Calculated properties

Formula  Symmetry  System  Functional  Remark  Result
Pt4Au4MgAg7  R3m  -  EAM (force field)  -  volume 16.3 Å³/atom
Cu3SbS4  No. 215  -  DFT (LDA)  -  density of states within about 0.4 eV of the Fermi level 0.385 states/eV per atom
orthorhombic silver aluminum oxide  -  S-on-O substitution (3-fold site), substituted fraction x = 1/16  optPBE-vdW  -  substitution energy 2.74 eV
CaMgIn  No. 129  -  BEEF-vdW  -  volume 28.9 Å³/atom
calcium tungsten oxide  No. 141  Ta-on-W substitution, substituted fraction x = 1/6  HLE17  -  calculated widest gap near the Fermi level 4.165 eV; calculated gap between filled and empty levels 0.283 eV
GaAlS3  No. 36  2D sheet, 1-layer slab  rVV10  -  hole mass (harmonic mean over directions) 0.629 m_e
Au3Sn3Bi  R-3  -  r2SCAN+SOC  -  density of states within about 0.4 eV of the Fermi level 0.406 states/eV per atom
Bi2Sb4S3Te6  Cm  sheet, 1 layer  rVV10  -  formation energy -0.14 eV/atom
ZrPt7Ge2  No. 69  Fe-on-Pt substitution (10-fold site), substituted fraction x = 1/21  DFT (r2SCAN)  -  density of states within about 0.4 eV of the Fermi level 0.301 states/eV per atom; spin polarisation near the Fermi level -7.82 %; net spin moment of the cell 2.386 μB; largest spin moment on one atom 2.835 μB
Cr4SnS8  No. 216  -  hybrid DFT (HSE06)  -  largest spin moment on one atom 2.977 μB
MgZrCo2  Fm-3m  -  r2SCAN+rVV10  -  formation energy -0.07 eV/atom
Y2Cu3GaGe4  No. 21  -  r2SCAN+SOC  -  density of states within about 0.4 eV of the Fermi level 0.198 states/eV per atom
Ti4Mn16Al3Ga  No. 215  -  PET-OMat-S (machine-learned potential)  -  bulk modulus 186 GPa
CaMg2LaAg4  No. 166  neutral La vacancy, 32 atoms per supercell, pure elements as reference  TM  doubtful: it includes the strain energy of another functional's geometry  formation energy 1.71 eV
Nb2CSTe  No. 156  2D sheet, 2 ML  HISS  doubtful  work function 5.96 eV
HfTiNbPd (110)  No. 99  slab thickness = 4.6 Å  hybrid DFT (HSE06)  -  density of states within about 0.2 eV of the Fermi level 0.597 states/eV per atom
Co2Ni2Ge3Si5  No. 8  -  SG4  -  density of states within about 0.4 eV of the Fermi level 0.247 states/eV per atom
CaLaAl2Si2  No. 164  neutral Ca vacancy, 24 atoms per supercell, pure elements as reference  DFT (PBEsol)  -  formation energy 3.04 eV
PdAgS4 (010)  No. 13  slab thickness = 11.6 Å  vdW-DF-cx  -  density of states within about 0.2 eV of the Fermi level 0.584 states/eV per atom
PtTe  No. 166  Ge-on-Pt substitution, substituted fraction x = 1/14  rVV10  -  density of states within about 0.4 eV of the Fermi level 0.527 states/eV per atom
KRb3CdP2  R3m  -  DFT (r2SCAN)  -  formation energy -0.44 eV/atom
Hf2Ni  I4/mcm  -  DFT (LDA)  doubtful: it includes the strain energy of another functional's geometry  formation energy -0.35 eV/atom
Mg2Ag3In (010)  No. 65  slab thickness = 20.8 Å  DFT (r2SCAN)  -  mean distance to the nearest neighbour 2.850 Å; distance between the film's outermost nuclei 19.24 Å; shortest distance between two atoms 2.799 Å
Ti3TaIn2  P4/mmm  -  DFT (r2SCAN)  -  density of states within about 0.2 eV of the Fermi level 0.616 states/eV per atom
Mo2AlC  R3m  (11-20) surface, 7.5 Å film  DFT (LDA)  -  density of states within about 0.2 eV of the Fermi level 0.735 states/eV per atom
Ca5Ir3O12  P-62m  Pb substituting for Ir, 1 in 6  DFT (r2SCAN)  -  density of states within about 0.4 eV of the Fermi level 0.519 states/eV per atom
Ti2Co3NiAl10  No. 38  -  rVV10  doubtful: it includes the strain energy of another functional's geometry  formation energy -0.50 eV/atom
NbMn8Ru3  No. 156  neutral antisite Mn on the Ru sublattice (next to 12 Mn, 1 Nb and 3 Ru), 36-atom simulation cell  DFT (r2SCAN)  doubtful  density of states within about 0.4 eV of the Fermi level 0.977 states/eV per atom; spin polarisation near the Fermi level 4.69 %; largest spin moment on one atom 3.654 μB
Sc4CSb2  No. 139  Bi-on-Sb substitution, substituted fraction x = 1/10  PET-OMAD-S (machine-learned potential)  -  substitution energy 0.50 eV
Co7Pt6  No. 166  -  DFT (r2SCAN)  -  volume 13.1 Å³/atom
YPd3Au4  No. 71  -  r2SCAN+SOC  -  calculated band gap 0.00 eV
scheelite-type CaMoO4  I41/a  P substituting for O, 1 in 16  DFT (r2SCAN)  -  net spin moment of the cell 1 μB; largest spin moment on one atom 0.385 μB